Computed values

hexagonal tantalum disilicide (TaSi<sub>2</sub>) (#180), B trapped at a vacancy of Ta
functional: RPBE on rescaled r2SCAN geometries
remark: not checked against measurements
log10 of the vacancies per host atom needed to trap half of the B (100 °C): -9.1
log10 of the vacancies per host atom needed to trap half of the B (400 °C): -5.5
log10 of the vacancies per host atom needed to trap half of the B (800 °C): -3.8